First-principles data

With HSE06 ΔSCF on r2SCAN+rVV10 geometries, we obtain for a C atom (bonded to 3 H and C; one of 4 alike) of intact adsorbed SiH3(NiPr2) on fluorinated monoclinic HfO2(-111), with 18.3 F per nm² (coverage 0.76 per nm²) (remark: not checked against measurements; the surface is metastable, as it has a lower form; a bond of the surface opens) a core-level C 1s binding-energy shift (relative to C bonded to 3 H and C in gaseous SiH3(NiPr2)) of -0.23 eV.

Calculations on a C atom (bonded to H and 2 C; one of 3 alike) of adsorbed InCp (with a ligand detached from its metal) on bare amorphous InGaZnO4 (coverage 0.86 per nm²) with r2SCAN ΔSCF on r2SCAN+rVV10 geometries (remark: not checked against measurements; one small patch, and a learned potential made the glass; partly dissociated, with a bond stretched by over 18%) yield a core-level C 1s binding-energy shift (relative to C bonded to H, 2 C and In in gaseous InCp) of -0.09 eV, an initial-state part of the C 1s shift (relative to C bonded to H, 2 C and In in gaseous InCp) of 1.14 eV and a final-state (screening) part of the C 1s shift (relative to C bonded to H, 2 C and In in gaseous InCp) of -1.23 eV.

Calculations on a C atom (in C2H5Zn; bonded to 3 H and C) of the adsorbed product of the step O-H* + ZnEt2 → O-ZnEt* + C2H6 on hydroxylated monoclinic ZrO2(-111), with 2.3 terminal OH, 2.3 bridging OH and 2.3 H2O per nm² (coverage 0.75 per nm²) with PBEsol ΔSCF on r2SCAN+rVV10 geometries (remark: not checked against measurements; the product may have lower forms) yield a core-level C 1s binding-energy shift (relative to C bonded to 3 H and C in gaseous ZnEt2) of -1.00 eV.

With HSE06 ΔSCF on r2SCAN+rVV10 geometries, we obtain for a C atom (in C4H10AlO; bonded to 3 H and Al) of the adsorbed product of the step N-H* + AlMe2(OiPr) → N-AlMe(OiPr)* + CH4 on low-cristobalite SiO2(101) covered with NH2 at an areal density of 4.9 nm⁻² (coverage 0.61 per nm²) (remark: not checked against measurements; one of several forms of this termination; the surface is metastable, as it has a lower form; the product may have lower forms) a core-level C 1s binding-energy shift (relative to C bonded to 3 H and Al in gaseous AlMe2(OiPr)) of -1.73 eV.